gas-phase reaction SiMe3(NMe2) → SiMe3 + NMe2 by a collision-limit estimate on CCSD(T)//PBE0-D3(BJ) (remark: not checked against measurements) → upper bound on log10(k∞/s⁻¹) at 200 °C -24.6, upper bound on log10(k∞/s⁻¹) at 300 °C -16.9, upper bound on log10(k∞/s⁻¹) at 400 °C -11.5
the gas-phase reaction [Ga(NHtBu)3]2 → 2 Ga(NHtBu)3 by a collision-limit estimate on r2SCAN-D4//PBE0-D3(BJ) (remark: not checked against measurements) → upper bound on log10(k∞/s⁻¹) at 200 °C 4.3, upper bound on log10(k∞/s⁻¹) at 300 °C 7.4, upper bound on log10(k∞/s⁻¹) at 400 °C 9.6
the gas-phase reaction [LaMe3]2 → 2 LaMe3 by a collision-limit estimate on PBE0-D3(BJ) (remark: not checked against measurements) → upper bound on log10(k∞/s⁻¹) at 200 °C -5.2, upper bound on log10(k∞/s⁻¹) at 300 °C -1.0, upper bound on log10(k∞/s⁻¹) at 400 °C 1.9
gas-phase reaction TiF2(OH)2 → TiF(OH)2 + F by a collision-limit estimate on CCSD(T)//PBE0-D3(BJ) (remark: not checked against measurements) → upper bound on log10(k∞/s⁻¹) at 200 °C -44.3, upper bound on log10(k∞/s⁻¹) at 300 °C -33.6, upper bound on log10(k∞/s⁻¹) at 400 °C -26.2
gas-phase reaction MgCp(NEt2) → MgCp + NEt2 by a collision-limit estimate on CCSD(T)//PBE0-D3(BJ) (remark: not checked against measurements) → upper bound on log10(k∞/s⁻¹) at 200 °C -14.7, upper bound on log10(k∞/s⁻¹) at 300 °C -8.9, upper bound on log10(k∞/s⁻¹) at 400 °C -4.8
gas-phase reaction BBr → B + Br by a collision-limit estimate on ωB97M-V//PBE0-D3(BJ) (remark: not checked against measurements) → upper bound on log10(k∞/s⁻¹) at 200 °C -31.3, upper bound on log10(k∞/s⁻¹) at 300 °C -23.1, upper bound on log10(k∞/s⁻¹) at 400 °C -17.4
the gas-phase reaction HfCl(OiPr)3 → HfCl(OiPr)2 + OiPr by a collision-limit estimate on PBE0-D3(BJ) (remark: not checked against measurements) → upper bound on log10(k∞/s⁻¹) at 200 °C -33.8, upper bound on log10(k∞/s⁻¹) at 300 °C -24.4, upper bound on log10(k∞/s⁻¹) at 400 °C -17.8
the gas-phase reaction SeMe(NMe2) → SeMe + NMe2 by a collision-limit estimate on r2SCAN-D4//PBE0-D3(BJ) (remark: not checked against measurements) → upper bound on log10(k∞/s⁻¹) at 200 °C -0.8, upper bound on log10(k∞/s⁻¹) at 300 °C 2.6, upper bound on log10(k∞/s⁻¹) at 400 °C 5.0
gas-phase reaction [Al(NHMe)3]2 → 2 Al(NHMe)3 by a collision-limit estimate on ωB97M-V//PBE0-D3(BJ) (remark: not checked against measurements) → upper bound on log10(k∞/s⁻¹) at 200 °C -4.2, upper bound on log10(k∞/s⁻¹) at 300 °C 0.0, upper bound on log10(k∞/s⁻¹) at 400 °C 3.0
gas-phase reaction [AlH2(OtBu)]2 → 2 AlH2(OtBu) by a collision-limit estimate on r2SCAN-D4//PBE0-D3(BJ) (remark: not checked against measurements) → upper bound on log10(k∞/s⁻¹) at 200 °C -8.1, upper bound on log10(k∞/s⁻¹) at 300 °C -3.1, upper bound on log10(k∞/s⁻¹) at 400 °C 0.5
the gas-phase reaction AlMe2Cl(PH3) → AlMe2Cl + PH3 by a collision-limit estimate on r2SCAN-D4//PBE0-D3(BJ) (remark: not checked against measurements) → upper bound on log10(k∞/s⁻¹) at 200 °C 11.5, upper bound on log10(k∞/s⁻¹) at 300 °C 12.4, upper bound on log10(k∞/s⁻¹) at 400 °C 13.0
the gas-phase reaction InMe3(NCMe) → InMe3 + MeCN, NCMe: acetonitrile by a collision-limit estimate on PBE0-D3(BJ) (remark: not checked against measurements; at the collision or kT/h limit) → upper bound on log10(k∞/s⁻¹) at 300 °C 13.1
the gas-phase reaction HfF → Hf + F by a collision-limit estimate on ωB97M-V//PBE0-D3(BJ) (remark: not checked against measurements; spin-orbit coupling is treated only roughly) → upper bound on log10(k∞/s⁻¹) at 200 °C -56.1, upper bound on log10(k∞/s⁻¹) at 300 °C -43.6, upper bound on log10(k∞/s⁻¹) at 400 °C -34.9
gas-phase reaction PH2(NEt2) → PH2 + NEt2 by a collision-limit estimate on CCSD(T)//PBE0-D3(BJ) (remark: not checked against measurements) → upper bound on log10(k∞/s⁻¹) at 200 °C -10.9, upper bound on log10(k∞/s⁻¹) at 300 °C -5.7, upper bound on log10(k∞/s⁻¹) at 400 °C -2.1
gas-phase reaction SbEtCl2 → SbCl2 + Et by a collision-limit estimate on r2SCAN-D4//PBE0-D3(BJ) (remark: not checked against measurements) → upper bound on log10(k∞/s⁻¹) at 200 °C -3.7, upper bound on log10(k∞/s⁻¹) at 300 °C 0.4, upper bound on log10(k∞/s⁻¹) at 400 °C 3.2
the gas-phase reaction SiF(OH)3 → SiF(OH)2 + OH by a collision-limit estimate on CCSD(T)//PBE0-D3(BJ) (remark: not checked against measurements) → upper bound on log10(k∞/s⁻¹) at 200 °C -45.2, upper bound on log10(k∞/s⁻¹) at 300 °C -34.1, upper bound on log10(k∞/s⁻¹) at 400 °C -26.4